Calculations on a neutral Y vacancy in Al2Sc3YN6 in P-3m1 (48 atoms per supercell) with BLYP (remark: doubtful: the moment doesn't fit the electron count, so bands are partly filled on this k-mesh) yield a theoretical widest gap near the Fermi level of 0.413 eV and a theoretical gap between filled and empty levels of 0.000 eV.

With r2SCAN meta-GGA, we obtain for Zn4Cu8Ca in C2/m a lattice constant a of 9.829 Å, a lattice constant b of 8.528 Å and a lattice constant c of 4.875 Å.

With r2SCAN meta-GGA, we obtain for InCuY in P-62m (remark: doubtful) a density of states within about 0.2 eV of the Fermi level of 0.413 states/eV per atom.

With SevenNet-l3i5 (machine-learned potential), we obtain for Se substituting for As in SC16 GaAs in Pa-3 (1 in 16) a substitution energy of -0.6 eV.

With r2SCAN+D3(BJ), we obtain for Nb2VS6 in P-31m a density of 4.161 g/cm³, a mean distance to the nearest neighbour of 2.427 Å, a lattice constant a of 5.842 Å, a lattice constant c of 5.794 Å, a mean distance from V to its 6 nearest neighbours of 2.419 Å and a mean distance from Nb to its 6 nearest neighbours of 2.454 Å.

With r2SCAN meta-GGA, we obtain for a neutral Pt vacancy in PdPtFeV in I-4m2 (32-atom supercell, referenced to the pure elements) (remark: doubtful) a formation energy of 2.6 eV.

With SevenNet-0 (machine-learned potential), we obtain for Pt3Ni3Fe4V2 in I4/mmm a volume of 13 Å³ per atom.

With DFT-LDA, we obtain for a (110)-oriented surface of ZnRhSb in F-43m (4.3-Å-thick slab) a work function of 4.6 eV.

Calculations on a neutral Au vacancy (next to 4 Al, 6 Au, 3 Mg and 1 Sc) in Al2Au4ScMg in R-3m (32-atom supercell, referenced to the pure elements) with DFT (PBEsol) yield a formation energy of 1.0 eV.

Calculations on a (100)-oriented surface of melilite-type Pr2Be2GeO7 (3.8-Å-thick slab) with MACE-MPA-0 (machine-learned potential) (remark: not the ground state) yield a surface energy of 1.2 J/m².

With DFT (PBEsol), we obtain for ordered Si0.5Sn0.5 in I-4m2 a density of states within about 0.4 eV of the Fermi level of 0.115 states/eV per atom.

With WC, we obtain for a (11-20)-oriented surface of Zn2MgSrSi2 in P-3m1 (4.2-Å-thick slab) (remark: doubtful: it includes the strain energy of another functional's geometry) a surface energy of 1.0 J/m².

With rMS-RPBEl, we obtain for a neutral Ni interstitial in NiSrSi in P4/nmm (24 atoms per supercell) a density of states within about 0.4 eV of the Fermi level of 0.613 states/eV per atom.

With SOGGA, we obtain for Sc on the Ti site (next to 4 Pd and 4 Ti) in ZnPdTi2 in F-43m (substitution level 1/16) (remark: doubtful: it includes the strain energy of another functional's geometry) a substitution energy of 0.0 eV.

Calculations on Rh in Fm-3m with WC yield a density of states within about 0.2 eV of the Fermi level of 1.306 states/eV per atom and a mean Fermi velocity of 6.090 10⁵ m/s.

With r2SCAN meta-GGA, we obtain for Sn7SiGe8 in Cm a lattice constant a of 7.413 Å, a lattice constant b of 4.280 Å and a lattice constant c of 28.33 Å.

Calculations on a neutral O interstitial defect in AlFe2Ti in P4/mmm (32 atoms per supercell) with r2SCAN meta-GGA (remark: doubtful: the cells may be in different spin or electronic states, so their differences needn't come from the stated change) yield a density of states within about 0.4 eV of the Fermi level of 0.485 states/eV per atom, a spin polarisation near the Fermi level of -17.16 %, a net spin moment of the cell of 8.121 μB and a largest spin moment on one atom of 2.152 μB.

Calculations on a (110)-oriented surface of TiVSi4 in F222 (8.1-Å-thick slab) with r2SCAN meta-GGA (remark: doubtful: it includes the strain energy of another functional's geometry) yield a surface energy of 2.5 J/m².

With DFT (PBEsol), we obtain for the (010) surface of CdHg2S3 in Cc (6.2 Å film) an ionization energy of 5.6 eV.

Calculations on Cu8VNb3 in C2/m with DFT (PBEsol) (remark: doubtful: it relaxed to a cell whose proportions differ from the given one's by over 8%) yield a volume of 13 Å³ per atom.

With DFT (PBEsol), we obtain for the (010) surface of RhNbO4 in P2/c (11.4 Å film) an ionization energy of 6.3 eV.

With HSE06 hybrid DFT, we obtain for Ru3Ga in P63/mmc (remark: doubtful: the average over energy may be far from the value at the Fermi level itself, and can even change the other way) a density of states within about 0.4 eV of the Fermi level of 0.962 states/eV per atom.

With r2SCAN meta-GGA, we obtain for Cl substituting for Se (next to 1 Cd and 3 Zn) in CdZnSe2 in C2 (1 in 18) a substitution energy of 0.9 eV.

Calculations on a (110)-oriented surface of SnCuScS3 in Cmc2_1 (3.6-Å-thick slab) with HSE06 hybrid DFT yield an ionization energy of 5.6 eV.